Crystal & Symmetry & System & Theory & Remark & E_form of the lowest-energy stoichiometric antisite pair [eV] \\
\hline
Fe3GeMnTe2 & P6_3/mmc & elements: metals & r²SCAN & - & 0.51 \\
ScPtAs & F-43m & elements: metals & r²SCAN & - & 4.18 \\
BiIrS & P213 & elements: metals & r²SCAN & - & 4.27 \\
AgAsOTh & I4/mmm & - & r²SCAN & - & 1.32 \\
BaCuS3Tm & Pnma & - & r²SCAN & another defect is cheaper & 2.20 \\
L21 AlCo2V & - & elements: metals & r²SCAN & - & 1.02 \\
Ti5Si3 & P63/mcm & elements: metals & GGA-PBEsol & - & 4.20 \\
CsYTe4 & P4/nmm & - & r2SCAN+rVV10 & - & 2.03 \\
PdRuY2 & P4/mmm & - & r²SCAN & - & 0.62 \\
SbY3 & P4_2/n & elements: metals & GGA-PBEsol & - & 2.25 \\
P2PtRb2 & Cmcm & elements: metals & r2SCAN+rVV10 & another defect is cheaper & 2.44 \\
FeSi-type osmium monosilicide & P2_13 & elements: metals & r2SCANh & - & 2.22 \\
AlAu2Ti & Fm-3m & elements: metals & r²SCAN & - & 0.58 \\
half-Heusler zirconium nickel tin & - & elements: metals & r²SCAN & another defect is cheaper & 5.26 \\
hexagonal magnesium boron nitride & - & elements: metals & HSE & - & 2.61 \\
As2Mg2Ra & P-3m1 & elements: metals & r²SCAN & - & 3.33 \\
GaHf3N2 & P6_3/mmc & - & r²SCAN & - & 3.34 \\
Ag2RbTe2 & P2_1/m & - & r2SCAN+rVV10 & - & 1.08 \\
K2ZnZrSe3S & Cm & elements: metals & r2SCAN+rVV10 & - & 1.52 \\
Cs2Hg2I4Br2·H2O & Pc & - & r2SCAN+rVV10 & - & 1.12 \\
Ag2BaGeS4 & I-42m & elements: metals & HSE & - & 1.47 \\
AcAl9Co2 & P6/mmm & elements: metals & r²SCAN & - & 3.43 \\
AsNaZn & P4/nmm & elements: metals & r2SCAN+rVV10 & - & 2.00 \\
MoN2Zn & P6_3mc & elements: metals & r²SCAN & - & 5.84 \\
N4Re2Zn & P6_3/mmc & elements: metals & r²SCAN & - & 7.68 \\
KRh2Sb2 & P4/nmm & - & r2SCAN+rVV10 & - & 2.01 \\
epsilon-Cu3Sn & Cmcm & - & r²SCAN & - & 1.08 \\
AlCo2Nb & I4/mmm & - & r²SCAN & - & 0.92 \\
tetragonal Ge3Nb5 & - & elements: metals & GGA-PBEsol & - & 3.37 \\
IrSn2 & Fm-3m & elements: metals & r²SCAN & - & 2.79 \\
GeRuSm & Pnma & - & r²SCAN & - & 2.28 \\
Ag2CsSSe3V & P1 & - & r²SCAN & - & 1.07 \\